Calculated properties

| formula | space group | case | theory | remark | ZFS parameter D (spin-spin only) [MHz] | magnitude of the transverse zero-field splitting from dipolar spin-spin coupling alone [MHz] |
|---|---|---|---|---|---|---|
| 4H-SiC | P63mc | Mg on Si's site next to a vacancy of Si, 4H polytype, charge +1, spin 3/2, on the quasi-cubic site of Si and the quasi-cubic site of Si, about C1 symmetry | HSE06 | such values missed their lab check; a state with opposed spins is lower; the ground state is unsure; not corrected for spin contamination; values under 150 MHz may be the supercell's | -1025 | 67 |